DFT results

crystal & case & functional & remark & Arrhenius activation energy for product desorption into the gas phase at 250 °C [eV] & log10[k$_{des}$(product) (s⁻¹)] at 250 °C \\
\hline
amorphous SiO$_2$ with 4.1×10¹⁴ OH/cm² & reaction O-H* + Hf(MeCp)2Me2 → O-Hf(MeCp)2Me* + CH4 (Hf(MeCp)2Me2 = dimethylbis(methylcyclopentadienyl)hafnium) at a full inhibitor layer of acetic acid (bound by AcOH + OH* → C2H3O2* + H2O; 3.4 per nm²), less one molecule per cell,, 1.45 nm² cell, gas at 10 Pa & transition-state theory on rev-vdW-DF2//r²SCAN+rVV10 & not checked against measurements; one patch of a glass that a learned potential made; the separated products may be too high; the slab has a lower form; with estimated vibrations & 0.10 & 12.0 \\
amorphous Si$_3$N$_4$ film surface with NH$_2$ and NH site densities of 4.3 and 4.3 nm⁻², respectively & reaction NH2* + aniline → NHPh* + NH3, 1.16 nm² cell, gas at 10 Pa & transition-state theory on optB88-vdW//r²SCAN+rVV10 & not checked against measurements; its edge-sharing tetrahedra may be unusually reactive; one patch of a glass that a learned potential made; the slab has a lower form; with estimated vibrations & 0.51 & 11.5 \\